One impact of a neutral 50 eV Ar atom on (100)-oriented Si slab with a 2×1 reconstruction and every dimer atom singly terminated by Cl (incident at 30° from the normal, on a line that passes 1.19 Å from Cl 1.9 Å above the top and 1.03 Å from Si 1.2 Å below the top, slab at 0 K) was studied in r²SCAN molecular dynamics (remark: not checked against measurements; one trajectory, not a mean), where its number of ruptured slab bonds left unhealed between the remaining atoms after relaxation equals 7 and its number of bonds newly made in the slab between the atoms left, after relaxation equals 7.
Within r²SCAN molecular dynamics, one impact of a neutral 25 eV Ar atom on monoclinic HfO$_{2}$(-111) hydroxylated with 2.3 nm⁻² terminal and 2.3 nm⁻² bridging OH, then with 4.6 nm⁻² of the OH exchanged for F (normal incidence, aimed 0.1 Å from the highest Hf atom, on a line passing 1.88 Å from an F 0.6 Å above the top and 0.10 Å from an Hf 0.4 Å below the top, slab at 0 K) (remark: not checked against measurements; one trajectory, not a mean) is found to have a number of ruptured slab bonds left unhealed between the remaining atoms after relaxation of 1 and a number of bonds newly made in the slab between the atoms left, after relaxation of 0.00.